| compound | symmetry | system | theory | remark | only stable charge [e] |
|---|---|---|---|---|---|
| As2Se3 | C2/m | bismuth incorporated on the arsenic sublattice (Bi_As), at the 4i position with 3 Se nearest neighbours at 2.47 Å on average | r2SCAN+rVV10 with HSE06 band edges | this method missed its lab check | 0.00 |
| rhombohedral Sb2Te3 | R-3m | Er on Sb's site | HSE06 | this method missed its lab check | 0.00 |
| Al8SbAs7 | F-43m | gallium incorporated on the aluminum sublattice (Ga_Al), site 16e of an ordered alloy, neighbours 3×As and 1×Sb, ⟨d⟩ = 2.49 Å | DD-RSH-CAM | - | 0.00 |
| luzonite Ga3AlAs4 | P-43m | erbium incorporated on the aluminum sublattice (Er_Al), ordered alloy | DD-RSH-CAM | - | 0.00 |